{"compound": "clean Al(111)", "system": "ordered monolayer of the amine C10H6F17N (R-NH2 → RNH2*, R = 1H,1H,2H,2H-perfluorodecyl), areal density 2.42 nm⁻², 1-molecule supercell", "method": "r2SCAN+rVV10 on rev-vdW-DF2 geometries", "remark": "not checked against measurements; a thicker slab binds a little more weakly", "energy change per molecule on reaction of the gas with the uncoated surface (negative if energy is released) [eV]": -1.62}
{"compound": "(101)-oriented alpha-cristobalite SiO₂ with a silanol number of 4.9 OH/nm2 (all single silanols)", "system": "reaction O-BBr2* + H2O → O-BBr(OH)* + HBr (co-reactant's ligand exchange; following O-H* + BBr3 → O-BBr2* + HBr; the grafted B is bonded to one O of the surface), cell area 1.63 nm²", "method": "transition-state theory on HSE06-D3(BJ)//r2SCAN+rVV10", "remark": "r2SCAN+rVV10 missed its lab check on barriers; the products lie above the transition state", "decadic logarithm of the unimolecular rate constant (s⁻¹) for reaction of the adsorbed complex at 100 °C": 7.3, "decadic logarithm of the unimolecular rate constant (s⁻¹) for reaction of the adsorbed complex at 200 °C": 8.5, "decadic logarithm of the unimolecular rate constant (s⁻¹) for reaction of the adsorbed complex at 300 °C": 9.2, "decadic logarithm of the unimolecular rate constant (s⁻¹) for reaction of the adsorbed complex at 400 °C": 9.7}